compound, symmetry, system, functional, remark, result
Cd2Al2Te5, P-3m1, -, r²SCAN+D3(BJ), -, hole mass (harmonic mean over directions) 0.503 m_e
cobalt monotelluride, I-4m2, -, HSE, -, density of states within about 0.4 eV of the Fermi level 0.951 states/eV per atom
Co9ZnGa2, P4/mmm, -4.5% biaxial strain in the (001) plane, GGA-PBEsol, doubtful, energy relative to the unstrained cell 24.86 meV/atom
Ba3MoO9Y2, P-3m1, -, PET-OMat-S (machine-learned potential), -, lowest optical phonon at the zone centre (negative if imaginary) -78.77 cm⁻¹